Computed values

At the LDA on rescaled PBEsol geometries level, the B step (close-packed, with a triangular microfacet) on the N-ended (111) surface of TiN in Fm-3m (unreconstructed single-layer step, vicinal (331) surface, terrace width 6.0 Å, most stable edge termination in PBEsol at mid-range chemical potentials, lowest-coordinated atom 3-fold N, deficit of 0.67 N atoms per period relative to bulk plus terraces) (remark: such dipoles came out smaller than the few measured ones) shows a step-induced dipole moment μ per edge repeat (μ > 0 lowers the work function) of 1.406 D.

At the HSE06 level, a v_{N} center in AlN (charge 0, spin 1/2, about Cs symmetry, nucleus: Al with 4 N at 1.88 to 1.89 Å, 3.05 Å from the atom with the most spin) (remark: the isotropic part lacks core polarization) shows a smallest-magnitude principal value of the ²⁷Al hyperfine tensor of 18.4 MHz, a ²⁷Al principal hyperfine constant A_ii (middle in magnitude) of 18.6 MHz and an aluminum-27 A-tensor principal value with the largest magnitude of 23.5 MHz.

At the r2SCAN level, interstitial helium (He_{i}) diffusion in TiSi2 in Fddd (at the energy maximum along the 3D migration pathway, 4 Si and 2 Ti around He, host Si pushed off regular sites) shows a nearest He–Si separation of 2.08 Å, a nearest He–Ti separation of 2.36 Å, a He–vacancy distance (vacancy on the nearest ideal Si site) of 1.26 Å and a jump length of He of 1.90 Å.

At the PBE0-D3(BJ)//ωB97X-D3(BJ) level, gaseous NiFCl (name: chlorofluoronickel) (remark: not checked against measurements) shows an ionization energy without geometry relaxation of 11.51 eV, an EA_v of 2.43 eV, an electron affinity (adiabatic) of 2.49 eV and a vertical electron detachment energy of the anion of 2.68 eV.